a dielectric-dependent hybrid + spin-orbit coupling predicts that β-(InₓGa₁₋ₓ)₂O₃ (x = 0.125)/β-Al₀.₇₅In₀.₅Ga₀.₇₅O₃ on β-Al₀.₇₅In₀.₅Ga₀.₇₅O₃(2̄01) has a conduction band offset (β-Al₀.₇₅In₀.₅Ga₀.₇₅O₃ relative to β-In₀.₂₅Ga₁.₇₅O₃) of 0.320 eV, a theoretical band gap of β-In₀.₂₅Ga₁.₇₅O₃ of 4.75 eV and a theoretical band gap of β-Al₀.₇₅In₀.₅Ga₀.₇₅O₃ of 4.96 eV.
HSE06 + spin-orbit coupling gives AlAs₁₋ₓSbₓ (x = 0.25)/AlSb on In₀.₇₅Ga₀.₂₅As(001) a conduction band offset (AlSb relative to AlAs₀.₇₅Sb₀.₂₅) of 0.342 eV, a valence band offset (AlAs₀.₇₅Sb₀.₂₅ relative to AlSb) of -0.476 eV, a theoretical band gap of AlAs₀.₇₅Sb₀.₂₅ of 1.37 eV and a theoretical band gap of AlSb of 1.24 eV.
HSE06 + spin-orbit coupling gives Zn₀.₆₂₅Cd₀.₃₇₅S₀.₄₃₇₅Te₀.₅₆₂₅/Hg₀.₁₈₇₅Cd₀.₇₅Mg₀.₀₆₂₅S₀.₇₅Se₀.₂₅ on InP(001) a conduction band offset (Hg₀.₁₈₇₅Cd₀.₇₅Mg₀.₀₆₂₅S₀.₇₅Se₀.₂₅ relative to Zn₀.₆₂₅Cd₀.₃₇₅S₀.₄₃₇₅Te₀.₅₆₂₅) of -0.794 eV, a valence band offset (Zn₀.₆₂₅Cd₀.₃₇₅S₀.₄₃₇₅Te₀.₅₆₂₅ relative to Hg₀.₁₈₇₅Cd₀.₇₅Mg₀.₀₆₂₅S₀.₇₅Se₀.₂₅) of 0.734 eV, a theoretical band gap of Zn₀.₆₂₅Cd₀.₃₇₅S₀.₄₃₇₅Te₀.₅₆₂₅ of 1.66 eV and a theoretical band gap of Hg₀.₁₈₇₅Cd₀.₇₅Mg₀.₀₆₂₅S₀.₇₅Se₀.₂₅ of 1.60 eV.
HSE06 + spin-orbit coupling gives Zn0.5625Cd0.1875Mg0.25Se/Zn0.8125Cd0.125Mg0.0625Se on Zn0.75Cd0.25Se(001) a conduction band offset (Zn₀.₈₁₂₅Cd₀.₁₂₅Mg₀.₀₆₂₅Se relative to Zn₀.₅₆₂₅Cd₀.₁₈₇₅Mg₀.₂₅Se) of -0.00610 eV, a valence band offset (Zn₀.₅₆₂₅Cd₀.₁₈₇₅Mg₀.₂₅Se relative to Zn₀.₈₁₂₅Cd₀.₁₂₅Mg₀.₀₆₂₅Se) of -0.160 eV, a theoretical band gap of Zn₀.₅₆₂₅Cd₀.₁₈₇₅Mg₀.₂₅Se of 2.32 eV and a theoretical band gap of Zn₀.₈₁₂₅Cd₀.₁₂₅Mg₀.₀₆₂₅Se of 2.16 eV.
HSE06 + spin-orbit coupling predicts that AlAs/In₀.₁₂₅Al₀.₆₂₅Ga₀.₂₅As on In₀.₃₇₅Al₀.₆₂₅As(110) has a conduction band offset (In₀.₁₂₅Al₀.₆₂₅Ga₀.₂₅As relative to AlAs) of -0.0566 eV, a valence band offset (AlAs relative to In₀.₁₂₅Al₀.₆₂₅Ga₀.₂₅As) of -0.183 eV, a theoretical band gap of AlAs of 1.86 eV and a theoretical band gap of In₀.₁₂₅Al₀.₆₂₅Ga₀.₂₅As of 1.62 eV.
HSE06 + spin-orbit coupling predicts that AlP/AlAs on AlAs₀.₅P₀.₅(110) has a conduction band offset (AlAs relative to AlP) of 0.177 eV, a valence band offset (AlP relative to AlAs) of -0.559 eV, a theoretical band gap of AlP of 2.14 eV and a theoretical band gap of AlAs of 1.76 eV.
HSE06 + spin-orbit coupling predicts that GaAs/In₀.₂₅Al₀.₁₂₅Ga₀.₆₂₅As₀.₈₇₅Sb₀.₁₂₅ on GaAs(001) has a conduction band offset (In₀.₂₅Al₀.₁₂₅Ga₀.₆₂₅As₀.₈₇₅Sb₀.₁₂₅ relative to GaAs) of -0.111 eV, a valence band offset (GaAs relative to In₀.₂₅Al₀.₁₂₅Ga₀.₆₂₅As₀.₈₇₅Sb₀.₁₂₅) of -0.241 eV, a theoretical band gap of GaAs of 1.30 eV and a theoretical band gap of In₀.₂₅Al₀.₁₂₅Ga₀.₆₂₅As₀.₈₇₅Sb₀.₁₂₅ of 0.952 eV.
a dielectric-dependent hybrid + spin-orbit coupling predicts that β-AlInₓGa₁₋ₓO₃ (x = 0.5)/β-(InₓGa₁₋ₓ)₂O₃ (x = 0.125) on β-Ga₂O₃(001) has a conduction band offset (β-In₀.₂₅Ga₁.₇₅O₃ relative to β-AlIn₀.₅Ga₀.₅O₃) of -0.285 eV, a theoretical band gap of β-AlIn₀.₅Ga₀.₅O₃ of 5.14 eV and a theoretical band gap of β-In₀.₂₅Ga₁.₇₅O₃ of 4.86 eV.
HSE06 + spin-orbit coupling gives AlAs/AlAs₁₋ₓSbₓ (x = 0.1875) on AlAs₀.₈₁₂₅Sb₀.₁₈₇₅(001) a conduction band offset (AlAs₀.₈₁₂₅Sb₀.₁₈₇₅ relative to AlAs) of 0.0538 eV, a valence band offset (AlAs relative to AlAs₀.₈₁₂₅Sb₀.₁₈₇₅) of -0.249 eV, a theoretical band gap of AlAs of 1.84 eV and a theoretical band gap of AlAs₀.₈₁₂₅Sb₀.₁₈₇₅ of 1.65 eV.
HSE06 + spin-orbit coupling gives GaAs₁₋ₓPₓ (x = 0.0625)/Al₀.₅₆₂₅Ga₀.₄₃₇₅As₀.₉₃₇₅P₀.₀₆₂₅ on GaAs(001) a conduction band offset (Al₀.₅₆₂₅Ga₀.₄₃₇₅As₀.₉₃₇₅P₀.₀₆₂₅ relative to GaAs₀.₉₃₇₅P₀.₀₆₂₅) of 0.267 eV, a valence band offset (GaAs₀.₉₃₇₅P₀.₀₆₂₅ relative to Al₀.₅₆₂₅Ga₀.₄₃₇₅As₀.₉₃₇₅P₀.₀₆₂₅) of 0.335 eV, a theoretical band gap of GaAs₀.₉₃₇₅P₀.₀₆₂₅ of 1.35 eV and a theoretical band gap of Al₀.₅₆₂₅Ga₀.₄₃₇₅As₀.₉₃₇₅P₀.₀₆₂₅ of 1.96 eV.
HSE06 + spin-orbit coupling predicts that AlₓGa₁₋ₓN (x = 0.125)/In₀.₁₂₅Al₀.₃₇₅Ga₀.₅N on AlN(0001) has a conduction band offset (In₀.₁₂₅Al₀.₃₇₅Ga₀.₅N relative to Al₀.₁₂₅Ga₀.₈₇₅N) of -0.183 eV and a theoretical band gap of Al₀.₁₂₅Ga₀.₈₇₅N of 3.58 eV.
a dielectric-dependent hybrid + spin-orbit coupling predicts that K₀.₅Na₀.₅Ta₀.₅Nb₀.₅O₃/BiGaO₃ on K₀.₅Na₀.₅Ta₀.₅Nb₀.₅O₃(001) (remark: this method failed a lab check: barrier for electrons) has a conduction band offset (BiGaO₃ relative to K₀.₅Na₀.₅Ta₀.₅Nb₀.₅O₃) of 0.444 eV.